| crystal | case | method | remark | mean energy of the third-lowest Ti d level in the conduction band (above the valence band edge) [eV] | bottom of the third-lowest Ti d level in the conduction band (above the valence band edge) [eV] | top of the third-lowest Ti d level in the conduction band (above the valence band edge) [eV] | filling of the third-lowest Ti d level in the conduction band [%] | share on Ti of the third-lowest Ti d level in the conduction band [%] |
|---|---|---|---|---|---|---|---|---|
| R3m InGaZnO<sub>4</sub> with Ti substituted for 6.25% of the In atoms (7.7×10²⁰ cm⁻³) | gallium and zinc occupying different crystal layers, neutral dopant superlattice, r2SCAN cell parameters of the undoped host, SOC excluded | r2SCAN | not checked against measurements | 4.92 | 4.83 | 5.04 | 0.0 | 44 |
| R3m InGaZnO<sub>4</sub> with Ti substituted for 6.25% of the Zn atoms (7.7×10²⁰ cm⁻³) | gallium and zinc occupying different crystal layers, neutral dopant superlattice, r2SCAN cell parameters of the undoped host, SOC excluded | TASK on r2SCAN geometries | not checked against measurements | 5.33 | 5.12 | 5.52 | 0.0 | 54 |
| bulk SnO<sub>2</sub> (P42/mnm) in which Ti substitutes for 4.17 mol% of the Sn (dopant density 1.1×10²¹ cm⁻³) | regularly spaced neutral dopants, constrained to the pristine r2SCAN cell, no SO coupling | r2SCAN | not checked against measurements | 5.28 | 4.85 | 5.68 | 0.0 | 36 |
| SnO<sub>2</sub>:Ti (P42/mnm, 2.08% of Sn sites, [Ti] = 5.7×10²⁰ cm⁻³) | regularly spaced neutral dopants, constrained to the pristine r2SCAN cell, no SO coupling | TASK on r2SCAN geometries | not checked against measurements | 5.58 | 5.34 | 5.86 | 0.0 | 39 |